DFT results

OFR2 predicts that HfPdTe4 (P-3m1) has a volume of 27.6 Å³ per atom.